Compound, Space group, Method, Remark, Energy of formation [eV per atom]
ZrNbTiN3, P-3m1, SevenNet-l3i5 (machine-learned potential), -, -1.5
NiPt3, "Pmmm, No. 47", MACE-MPA-0 (machine-learned potential), -, 0.0
Sr2IrRuFe2Sn4, C222, DFT-HSE06, doubtful, -0.3
MgCdZn2Se4, I-42m, DFT-r2SCAN, -, -1.0
ordered Cd0.2Hg0.2Zn0.6S, "Imm2, No. 44", DFT-r2SCAN, -, -0.8
VIr3, Pmmn, DFT-HSE06, doubtful: it includes the strain energy of another functional's geometry, -0.5
PbSi3Ge4, "R3m, No. 160", DFT-PBEsol, -, 0.2
Rh2Cu3Al3, P-62m, DFT-r2SCAN, -, -0.5
Sr2AuSb, Fm-3m, AM05, -, -0.9
CaVO3, R-3c, DFT-HSE06, doubtful: it includes the strain energy of another functional's geometry, -2.8
Ag2CoAl3, "P4/mmm, No. 123", DFT-HSE06, -, -0.2
MgTaNi2, "P4/mmm, No. 123", DFT-PBEsol, -, -0.2
ordered Cd0.2Zn0.8S0.4Te0.6, "R3m, No. 160", r2SCAN+SOC, -, -0.7
ordered Hf0.5Ti1.5MoPt, "I4mm, No. 107", MACE-MPA-0 (machine-learned potential), -, -0.6
ordered CuSnAs1.5Sb0.5, "C2, No. 5", DFT-PBEsol, -, 0.0
Sr2MgZn, P4/mmm, PET-OMat-S (machine-learned potential), -, -0.1